Simulation summary

Q: What does r²SCAN+rVV10 give for a surface Al atom (bonded to 3 N, and to F of the adsorbate; 0.1 Å below the adsorbate-free surface's top heavy atom) beside reacted hexafluoroacetylacetone (enol) (split into C5H2F5O2 (on Al and N) and F (on Al)) on clean (10-10) surface of AlN (surface coverage 1.08 nm⁻²) (remark: other products may be lower)?
A: The distance from Al to its nearest bonded N neighbour is 1.78 Å, the largest bond length d(Al–N) is 1.89 Å and the bond length between surface Al and adsorbate F is 2.06 Å.

Q: What does rev-vdW-DF2 give for the reaction Rh(acac)(cod)* + O* → Rh(cyclo[CH2CH2CHCHCH2CHCHCH])(acac)* + OH* on Rh(100) (acac: acetylacetonate, cod: 1,5-cyclooctadiene) (remark: this method missed its lab check)?
A: The barrier height from the separately adsorbed reactants is 1.25 eV.

Q: What does DD-RSH-CAM give for a W(i) center in AlAs8Ga7 (space group F-43m) (alloy with ordered site occupancies) (remark: a lower state may be missing; spin-orbit coupling matters here, and is left out; less sure for a partly filled d or f shell; this method missed its lab check)?
A: The E(2+/1+) - E_VBM is 0.47 eV, the E_CBM - E(2+/1+) is 1.23 eV, the E(1+/0) - E_VBM is 0.94 eV and the E_CBM - E(1+/0) is 0.77 eV.

Q: What does RPBE on r²SCAN geometries give for a Fe(Ta) center in N2TaTi (space group I4_1/amd) (alloy with ordered site occupancies) (remark: not checked against measurements)?
A: The defect formation energy of dissolved Fe, chemical potentials fixed by bulk Fe and bulk Ta is 1.68 eV.

Q: What does r²SCAN+rVV10 give for the band of the antisymmetric C-H stretch of CH3 bonded to Si (6 modes per cell) at the reacting site after the step N-H* + SiMe3(NMe2) → N-SiMe3* + HNMe2 on GaN(10-10) with 1 ML NH2 atop surface Ga and 1 ML H atop surface N (one per site) (1.0 nm² supercell) (remark: the product may have lower forms)?
A: The harmonic frequency ω of the band's lowest-frequency mode is 3070 cm^-1 and the harmonic vibrational frequency of the band's highest mode is 3112 cm^-1.

Q: What does DD-PBE0 on HSE06 geometries give for the Al(Hf)–Si(Hf) complex in ferroelectric orthorhombic HfO2 (charge 0, spin 1/2, about C1 symmetry, nucleus: O with 1 Si at 1.66 Å and 2 Hf at 2.19 to 2.34 Å, 2.57 Å from the atom with the most spin) (remark: a lower, rearranged state exists; the electron may be partly the host's own)?
A: The ¹⁷O A_iso is -15.1 MHz, the axial component of the ¹⁷O hyperfine tensor, (A∥ − A_iso)/2 is -11.0 MHz, the ¹⁷O quadrupolar coupling constant CQ is -4.42 MHz and the net spin within the atom's Voronoi cell is 0.061 electrons.

Task: estimate the HISS result for an S-substituted two-Si-backed N dangling bond in the interface region of Si3N4 on polar GaN surfaces (2.5 Å into amorphous Si3N4 from interface 2 (N face, (000-1), of GaN)) (remark: one site in one model; not checked against measurements).
Answer: passivation reaction energy (negative if exothermic) exchanging atoms with orthorhombic S8 and N2 molecules (Fermi level at mid-gap of GaN) -1.77 eV

Task: estimate the PBEsol on rescaled r²SCAN geometries result for brittle cleavage parallel to the (10-10) crystallographic plane of Al3Ir (space group P6_3/mmc) (Na3As prototype, layer-splitting cleavage, Al termination on both fracture surfaces) (remark: not checked against measurements).
Answer: relaxed W_sep (1×1 cell, total for the two surfaces) 2.72 J/m²

Task: estimate the HSE06 result for a La(Si) center in 4H-CSi (space group P6_3mc) (4H polytype, quasi-cubic Si site, q = 0, spin moment 1 μB) (remark: from a small supercell, whose images affect the defect strongly; the force constants are rough).
Answer: radial force constant of the shortest La–C pair 9.5 eV/Å², La–C stretching force constant for the 2nd to 3rd nearest C atoms 10.4 eV/Å² and bond-stretching force constant k between La and its 4th closest C atom 9.7 eV/Å²

Task: estimate the PBEsol result for the band of the O-H stretch of hydrogen-bonded OH bonded to Ga and In (one mode per cell) at the reacting site before the step O-H* + O-SiH2(NHtBu)* → (O)2SiH2* + tBuNH2 (earlier: SiH2(NHtBu)2 binds at O-H and loses NHtBu as tBuNH2) on amorphous InGaZnO4 with 6.9 OH/nm² (1.2 nm² supercell) (remark: such values missed their lab check in r2SCAN+rVV10; one small patch, and a learned potential made the glass).
Answer: harmonic frequency ω 2741 cm^-1

Q: What does r²SCAN+rVV10//rev-vdW-DF2 give for the reaction Ru(CH2CHCHCH2)(PhEt)* → Ru(cyclo[C(CHCH3)CHCHCHCHCH])(CH2CHCHCH2)* + H* on Ru(0001) precovered with 10.1 H per nm² (1.59 nm² cell, PhEt: ethylbenzene) (remark: the same calculation in rev-vdW-DF2 missed its lab check on clean surfaces' barriers; an adsorbate's ring lies on the surface, and has nearly left its metal; the search may have missed a lower arrangement of the layer)?
A: The transition-state energy relative to the adsorbed reactant is 0.44 eV.

Q: What does r²SCAN-D4/SMD//B3LYP-D4 give for Si–N bond rupture upon H3PO4 attack on the silicon nitride model compound SiF3-NHSiH3 in aqueous media (6 added explicit waters, c(etchant) = 1 mol/L, along the associative path) (remark: this method missed its lab check; the change with temperature is unreliable; ωB97M-V's Si-N barriers are far below those from measured etch rates)?
A: The log10 k (Eyring, per bond, k in s⁻¹, 80 °C, 1 M etchant) is 6.7 and the log10 k (Eyring, per bond, k in s⁻¹, 160 °C, 1 M etchant) is 6.2.